Calculated properties

Sc4PdIn3 [P4/mmm] / DFT (r2SCAN) / total magnetic moment per atom 0.00 μB/atom
Cs3(AsF6)F [P4/mbm] / DFT (r2SCAN) / total magnetic moment per atom 0.00 μB/atom
Sc2VRu5Si2 [P4/mbm] / DFT (r2SCAN) / total magnetic moment per atom 0.00 μB/atom
Y2ScIn2 [P4/mbm] / DFT (r2SCAN) / total magnetic moment per atom 0.00 μB/atom